DFT results

## TiMoPtAl<sub>3</sub> (Amm2)
hybrid DFT (HSE06) results
calculated energy gap: 0.00 eV

## RbInSbH (P3m1)
hybrid DFT (HSE06) results
calculated energy gap: 1.26 eV

## Cd<sub>2</sub>MgHg<sub>2</sub>ZnS<sub>6</sub> (Cm)
WC results
calculated energy gap: 0.96 eV

## ordered In<sub>0.25</sub>Ga<sub>0.25</sub>Al<sub>0.5</sub>Sb<sub>0.75</sub>As<sub>0.25</sub> (Cm)
DFT (r2SCAN) results
calculated energy gap: 0.77 eV

## Zr2Ga (P63/mmc)
hybrid DFT (HSE06) results
calculated energy gap: 0.00 eV
observed: Zr2Ga (C16, I4/mcm): band gap = 0 eV (a metal, no gap)

## W2MnCr3 (Amm2)
hybrid DFT (HSE06) results
calculated energy gap: 0.00 eV

## manganese selenide (I-4m2)
MGGAC results
calculated energy gap: 2.71 eV
observed: MnSe (NaCl type, Fm-3m): band gap = 2.5 eV

## ilmenite-type ZnGeO3 (R-3)
evGW0@r2SCAN results
calculated energy gap: 5.05 eV